Compound & Symmetry & Case & Functional & Remark & Surface energy per unit area [J/m²] \\
\hline
LiGeBiTe$_{3}$ & P3m1 & (11$\bar{2}$0) slab, 6.4 Å thick film & PBEsol & - & 0.47 \\
Pt$_{2}$Zn$_{4}$AlSi & P$\bar{6}$m2 & (11$\bar{2}$0) slab, 6.3 Å thick film & r2SCAN & - & 1.32 \\
Au$_{3}$CuIn$_{2}$Sn$_{6}$ & P$\bar{3}$m1 & (10$\bar{1}$0) slab, 7.6 Å thick film & PBEsol & - & 0.53 \\
Pt$_{2}$Ni & I4$_{1}$/amd & (001) slab, 5.7 Å thick film & r2SCAN & - & 2.39 \\
MnRh$_{5}$In$_{4}$ & P4/mmm & (110) slab, 6.7 Å thick film & PET-OMat-S (machine-learned potential) & - & 1.16 \\
TlCu$_{3}$Se$_{2}$ & C2/m & (110) slab, 11.1 Å thick film & optPBE-vdW & doubtful: it includes the strain energy of another functional's geometry & 0.37 \\
VMoRu & P4/nmm & (100) surface, 6.0 Å film & HSE06 & doubtful: it includes the strain energy of another functional's geometry & 3.16 \\
Cu$_{8}$GaAl$_{2}$ & P$\bar{1}$ & (100) slab, 3.5 Å thick film & r2SCAN & - & 1.73 \\
BaPdZn$_{2}$ & Cmcm & (001) slab, 7.6 Å thick film & r2SCAN+SOC & doubtful: it includes the strain energy of another functional's geometry & 0.73 \\
Mn$_{2}$CoAl$_{2}$B$_{2}$ & Cmmm & (100) slab, 4.3 Å thick film & HSE12s & doubtful: it includes the strain energy of another functional's geometry & 0.67 \\
Y$_{2}$IrGa$_{3}$ & P6$_{3}$/mmc & (10$\bar{1}$0) slab, 9.4 Å thick film & MACE-MPA-0 (machine-learned potential) & - & 1.12 \\
La$_{3}$RhAl$_{3}$Sn$_{2}$ & P$\bar{6}$2m & (10$\bar{1}$0) slab, 6.4 Å thick film & rev-vdW-DF2 & doubtful: it includes the strain energy of another functional's geometry & 0.96 \\
Sc$_{3}$Au$_{2}$Cu & P4/mmm & (101) slab, 12.6 Å thick film & PBEsol & - & 1.59 \\
ordered Zr$_{0.5}$Ti$_{0.5}$B$_{2}$ & P6/mmm & (11$\bar{2}$0) slab, 6.2 Å thick film & r2SCAN & - & 3.74 \\
LiMnF$_{4}$ & P2$_{1}$/c & (010) slab, 11.6 Å thick film & HSE06 & - & 0.34 \\
TaWCr2 & Fm-3m & (110) surface, 8.6 Å film & LDA (VWN) & doubtful: it includes the strain energy of another functional's geometry & 3.42 \\
LaY2In & I-4m2 & (100) surface, 4.8 Å film & r2SCAN & - & 0.79 \\
K$_{2}$HOCl & P2$_{1}$/m & (010) slab, 8.3 Å thick film & HISS & doubtful: it includes the strain energy of another functional's geometry & 0.27 \\
CdHgZnSe3 & Cm & (010) surface, 6.3 Å film & PBEsol & - & 0.32 \\
TaRuSi & P21/m & (010) surface, 5.6 Å film & HISS+SOC & doubtful: it includes the strain energy of another functional's geometry & 3.18 \\
CsSnSb & C2/m & (010) slab, 8.9 Å thick film & HSE06 & doubtful: it includes the strain energy of another functional's geometry & 0.26 \\
CaCoNiSi$_{2}$ & I$\bar{4}$m2 & (100) slab, 5.8 Å thick film & PET-OMat-S (machine-learned potential) & - & 1.45 \\
Cs$_{2}$GeCl$_{5}$Br & I4mm & (100) slab, 7.3 Å thick film & LDA & doubtful: it includes the strain energy of another functional's geometry & 0.16 \\
MnCoGe & P-62m & (10-10) surface, 15.8 Å film & PBEsol & - & 2.24 \\
Ni$_{3}$AgAl$_{4}$ & R3m & (11$\bar{2}$0) slab, 6.8 Å thick film & EAM (force field) & - & 1.20 \\
Ca2NbN3 & C2/c & (110) surface, 10.8 Å film & LDA & - & 1.53 \\
B$_{3}$N$_{2}$P & I$\bar{4}$m2 & (100) slab, 5.5 Å thick film & rev-vdW-DF2 & doubtful: it includes the strain energy of another functional's geometry & 1.61 \\
AlB$_{2}$P$_{2}$As & C2 & (100) slab, 15.4 Å thick film & LDA & doubtful: it includes the strain energy of another functional's geometry & 1.45 \\
Mg$_{4}$PtPdGe$_{2}$ & P$\bar{6}$m2 & (11$\bar{2}$0) slab, 10.9 Å thick film & HSE06 & doubtful: it includes the strain energy of another functional's geometry & 0.95 \\
Mg$_{6}$PtAg$_{2}$ & P$\bar{3}$m1 & (10$\bar{1}$0) slab, 16.2 Å thick film & r2SCAN & doubtful: the cells may differ in a second way, such as a distortion that only some of them made, so their differences needn't come from the stated change & 0.98 \\
NiHfAs2 & Pnma & (001) surface, 6.5 Å film & r2SCAN & - & 1.20 \\
Zr$_{3}$CoGe$_{2}$ & Pnma & (001) slab, 10.4 Å thick film & PBEsol & - & 1.87 \\